Calculated properties

We ran LDA (VWN) on the (001) surface plane of Ga2Al intermetallic (space group P4/mmm) (film 6.1 angstroms in thickness) and found that its density of states within about 0.2 eV of the Fermi level is 0.456 states/eV per atom.
When the (001) surface plane of FeNi2 intermetallic (space group Cmcm) (film 8.7 angstroms in thickness) is calculated with HISS (remark: doubtful: the cells may be in different spin or electronic states, so their differences needn't come from the stated change), the density of states within about 0.2 eV of the Fermi level is 0.205 states/eV per atom, the spin polarisation near the Fermi level is 24.72 % and the largest spin moment on one atom is 3.466 μB.
When the (10-10) surface plane of Ir2Rh intermetallic (space group P-3m1) (film 9.3 angstroms in thickness) is calculated with r2SCAN+SOC, the density of states within about 0.2 eV of the Fermi level is 1.207 states/eV per atom.
We ran DFT-PBEsol on the (100) surface plane of lanthanum nickel copper silicide LaNiCuSi2 (space group P4/nmm) (film 8.2 angstroms in thickness) and found that its density of states within about 0.2 eV of the Fermi level is 0.632 states/eV per atom.
We ran r2SCAN+SOC on the (100) surface of RhPt2B (space group Pmmn) (8.3 Å film) (remark: doubtful: the cells may differ in a second way, such as a distortion that only some of them made, so their differences needn't come from the stated change) and found that its density of states within about 0.2 eV of the Fermi level is 0.738 states/eV per atom.
When the (110) surface of La4YSe5 (space group I4/mmm) (11.9 Å film) is calculated with vdW-DF2, the density of states within about 0.2 eV of the Fermi level is 0.743 states/eV per atom.
When the (11-20) surface plane of LaRu intermetallic (space group P6_3/mmc) (film 7.3 angstroms in thickness) is calculated with DFT-r2SCAN, the density of states within about 0.2 eV of the Fermi level is 0.676 states/eV per atom.
We ran DFT-r2SCAN on a (100) film of V4N3 (about 8 Å thick, with Fe for the outermost V) (remark: doubtful) and found that its density of states within about 0.2 eV of the Fermi level is 0.532 states/eV per atom, its spin polarisation near the Fermi level is -51.52 % and its largest spin moment on one atom is 3.246 μB.
We ran DFT-PBEsol on the (100) surface plane of LaGaAl3 intermetallic (space group I4mm) (film 10.6 angstroms in thickness) (remark: doubtful) and found that its density of states within about 0.2 eV of the Fermi level is 0.555 states/eV per atom.
We ran LDA (VWN) on the (110) surface plane of Au3Ag2In2 intermetallic (space group C2/m) (film 7.6 angstroms in thickness) and found that its density of states within about 0.2 eV of the Fermi level is 0.329 states/eV per atom.
We ran DFT-PBEsol on the (11-20) surface of Bi2SbTe (space group R-3m) (11.5 Å film) (remark: doubtful) and found that its density of states within about 0.2 eV of the Fermi level is 0.247 states/eV per atom.
When the (101) surface plane of MoSi2-type AlAu2 (film 9.3 angstroms in thickness) is calculated with DFT-HSE06, the density of states within about 0.2 eV of the Fermi level is 0.266 states/eV per atom.
When the (100) surface plane of magnesium iridium phosphide MgIrP (space group Pnma) (film 9.5 angstroms in thickness) is calculated with DFT-PBEsol, the density of states within about 0.2 eV of the Fermi level is 0.440 states/eV per atom.
We ran WC on the (010) surface plane of cobalt rhodium arsenide CoRhAs2 (space group P2_1/m) (film 5.3 angstroms in thickness) (remark: doubtful) and found that its density of states within about 0.2 eV of the Fermi level is 0.692 states/eV per atom.
When FeNiTe (space group P-3m1) is calculated with rVV10, the density of states within about 0.2 eV of the Fermi level is 0.744 states/eV per atom, the spin polarisation near the Fermi level is -9.74 %, the orbital moment of the most magnetic element is 0.051 μB, the shear modulus (Hill average) is 21.98 GPa, the Young's modulus (Hill average) is 58.20 GPa and the elastic constant C11 is 143.4 GPa.
We ran DFT-r2SCAN on the (100) surface of Zr2Rh2In (space group P4/mbm) (7.5 Å film) and found that its density of states within about 0.2 eV of the Fermi level is 0.597 states/eV per atom.
When the (10-10) surface plane of cobalt gallium germanide Co2Ga2Ge (space group P-3m1) (film 6.8 angstroms in thickness) is calculated with DFT-PBEsol, the density of states within about 0.2 eV of the Fermi level is 0.799 states/eV per atom.
We ran DFT-HSE06 on a (10-10) slab of rhodium palladium arsenide RhPdAs (~11 Å thick, indexed on the ordered crystal's axes, outermost Pd replaced by Pt) and found that its density of states within about 0.2 eV of the Fermi level is 0.204 states/eV per atom.
We ran DFT-HSE06 on a (10-10) slab of calcium rhodium indium germanide Ca3RhIn3Ge2 (~13 Å thick, indexed on the ordered crystal's axes, outermost Ca replaced by Sr) and found that its density of states within about 0.2 eV of the Fermi level is 0.548 states/eV per atom.
We ran HSEsol on TiMo3 intermetallic (space group Cmmm) and found that its density of states within about 0.2 eV of the Fermi level is 0.653 states/eV per atom and its mean Fermi velocity is 5.587 10⁵ m/s.
We ran DFT-PBEsol on MgIn2Ga intermetallic (space group I-4m2) and found that its density of states within about 0.2 eV of the Fermi level is 0.382 states/eV per atom, its mean Fermi velocity is 12.55 10⁵ m/s, its shear modulus (Hill average) is 9.66 GPa, its Young's modulus (Hill average) is 27.15 GPa, its elastic constant C11 is 57.36 GPa and its elastic constant C12 is 45.08 GPa.
We ran DFT-HSE06 on the (001) surface plane of TiTa intermetallic (space group P4/nmm) (film 19.3 angstroms in thickness) and found that its density of states within about 0.2 eV of the Fermi level is 1.274 states/eV per atom.
When the (101) surface plane of Ag9Cu intermetallic (space group P4/m) (film 6.8 angstroms in thickness) is calculated with DFT-PBEsol (remark: doubtful: the k-mesh, or the interpolation on it, may be too coarse), the density of states within about 0.2 eV of the Fermi level is 0.261 states/eV per atom.
When Y3PdZn2 (space group P4/mmm) is calculated with r2SCAN+SOC, the density of states within about 0.2 eV of the Fermi level is 0.627 states/eV per atom.
When the (100) surface plane of Ta3W2Mo3 intermetallic (space group Immm) (film 8.0 angstroms in thickness) is calculated with DFT-PBEsol, the density of states within about 0.2 eV of the Fermi level is 0.831 states/eV per atom.
When the (11-20) surface of TaW2MoN4 (space group P-6m2) (4.3 Å film) is calculated with r2SCAN+SOC, the density of states within about 0.2 eV of the Fermi level is 0.495 states/eV per atom.
We ran HSEsol on Ti4SiC2S (space group P-6m2) and found that its density of states within about 0.2 eV of the Fermi level is 0.308 states/eV per atom.
We ran HISS on the (100) surface plane of Ru3RhAl4 intermetallic (space group I4/mmm) (film 8.4 angstroms in thickness) and found that its density of states within about 0.2 eV of the Fermi level is 0.296 states/eV per atom.
When the (100) surface plane of Rh2PdSn intermetallic (space group I4/mmm) (film 8.1 angstroms in thickness) is calculated with DFT-r2SCAN, the density of states within about 0.2 eV of the Fermi level is 1.137 states/eV per atom.
We ran rVV10 on the (100) surface of CaRh2GeP (space group I4mm) (8.0 Å film) and found that its density of states within about 0.2 eV of the Fermi level is 0.622 states/eV per atom.
We ran DFT-r2SCAN on the (110) surface plane of Ir5InGa4 intermetallic (space group P4/mmm) (film 6.3 angstroms in thickness) and found that its density of states within about 0.2 eV of the Fermi level is 0.506 states/eV per atom.
We ran DFT-HSE06 on the (101) surface plane of MoIr5Al4 intermetallic (space group P4/mmm) (film 5.7 angstroms in thickness) and found that its density of states within about 0.2 eV of the Fermi level is 0.375 states/eV per atom.